Simulation summary

Formula & Space group & System & Method & Remark & Result \\
\hline
NiF$_3$ & - & (11$\bar{2}$0) thin film, about 10 Å thick, with chlorine in place of the outermost fluorine & WC & - & ionization potential 5.81 eV \\
K3NbSe2Te2 & Fmm2 & (110) surface, 8.1 Å film & optPBE-vdW & - & theoretical band gap 1.56 eV \\
ordered Hg$_{0.5}$Zn$_{0.5}$Te & I$\bar{4}$2d & (110)-oriented surface, slab thickness = 6.7 Å & hybrid DFT (HSE06) & - & theoretical band gap 1.94 eV \\
NpCuPO & P4/nmm & - & SevenNet-0 (machine-learned potential) & - & formation energy -1.55 eV/atom \\
MgTiO$_3$ & P$\bar{1}$ & (100)-oriented surface, slab thickness = 15.1 Å & MACE-MPA-0 (machine-learned potential) & - & surface energy 0.86 J/m2 \\
HfNb$_4$N$_5$ & I4/m & - & EV93 & - & density of states within about 0.2 eV of the Fermi level 0.321 states/eV per atom \\
Rh$_2$NiGa$_3$ & P4/mmm & - & vdW-DF2 & - & density of states within about 0.4 eV of the Fermi level 0.458 states/eV per atom \\
GdPdBi & - & (110) film, about 12 Å thick & DFT (r2SCAN) & - & density of states within about 0.2 eV of the Fermi level 0.140 states/eV per atom; spin polarisation near the Fermi level 41.45 %; largest spin moment on one atom 7.049 μB \\
FrSnAs & P6$_3$mc & - & r²SCAN+rVV10+SOC & - & hole mass (harmonic mean over directions) 0.152 m_e \\
KLaTi$_2$O$_6$ & Imm2 & neutral La-on-K antisite defect, 40-atom supercell, elemental reference states & DFT (PBEsol) & doubtful & formation energy -3.67 eV \\
ordered Cd$_{0.4}$Hg$_{0.6}$Te & Imm2 & (100)-oriented surface, slab thickness = 6.9 Å & DFT (r2SCAN) & - & electron affinity 3.90 eV \\
B3 MgSe & - & Mg-site Cr, 3.7% Cr doping & DFT (PBEsol) & - & net spin moment of the cell 4.001 μB; largest spin moment on one atom 3.505 μB \\
V2MoMn & F-43m & - & WC & - & density of states within about 0.2 eV of the Fermi level 0.554 states/eV per atom; mean Fermi velocity 4.869 10⁵ m/s \\
YNiAlGa & Cmc21 & - & DFT (PBEsol) & - & bulk modulus 100 GPa \\
SrInAlTe$_4$ & P4/nbm & - & hybrid DFT (HSE06) & - & density 4.946 g/cm³; mean distance to the nearest neighbour 2.786 Å; lattice constant a 8.404 Å; lattice constant c 7.035 Å; mean distance from Sr to its 8 nearest neighbours 3.502 Å \\
ordered AlAs$_{0.5}$Sb$_{0.5}$ & Pm & Al-site Cd (site 5 of 6), 16.7% Cd doping & hybrid DFT (HSE06) & - & theoretical gap between filled and empty levels 0.000 eV \\
Mg$_4$NbPd$_5$ & P4/mmm & - & DFT (PBEsol) & - & volume 15.5 Å³/atom \\
CdBr$_2$ & P6$_3$mc & freestanding sheet, 4 ML & HSE06+D3 & - & mean distance to the nearest neighbour 2.792 Å; height between the outermost atoms 22.53 Å; mean spacing of the layers 6.470 Å \\
ScZrPSe & R3m & (11$\bar{2}$0)-oriented surface, slab thickness = 7.3 Å & DFT (r2SCAN) & - & mean distance to the nearest neighbour 2.539 Å; distance between the film's outermost nuclei 5.939 Å; shortest distance between two atoms 2.445 Å \\
MgNi2In & P4/mmm & neutral Mg-on-Ni antisite, 32-atom cell, from the pure elements & DFT (PBEsol) & - & formation energy 0.68 eV \\
CrPd$_{14}$Ag & P4/mmm & - & SCAN+rVV10 & - & density of states within about 0.4 eV of the Fermi level 1.210 states/eV per atom; spin polarisation near the Fermi level 30.68 %; largest spin moment on one atom 3.316 μB \\
Pb$_2$SnSSe$_2$ & P$\bar{3}$m1 & - & DFT (PBEsol) & without LO-TO splitting & highest zone-center phonon 202 cm-1 \\
MnRh$_2$Ga & Fm$\bar{3}$m & (110)-oriented surface, slab thickness = 4.2 Å & DFT (r2SCAN) & - & mean distance to the nearest neighbour 2.563 Å; distance between the film's outermost nuclei 2.433 Å; shortest distance between two atoms 2.551 Å \\
ordered In$_{0.25}$Ga$_{0.75}$N & P3m1 & Ga-site Cd (site 3 of 6), substitution level 1/18 & r²SCAN+D3(BJ) & doubtful: it includes the strain energy of another functional's geometry & substitution energy 3.58 eV \\